Simulation summary

Ni2LaSi(11-20) in #166, 4.0 Å film by r²SCAN → surface energy per unit area 1.57 J m-2
PtPdTe2(11-20) in #160, 6.0 Å film by PET-MAD-S 1.6 (machine-learned potential) → surface energy per unit area 0.51 J m-2